crystal & symmetry & method & remark & formation energy per atom [eV per atom] \\
\hline
SrZnSn$_2$ & P2$_1$/m & r2SCAN+SOC & doubtful: it includes the strain energy of another functional's geometry & -0.46 \\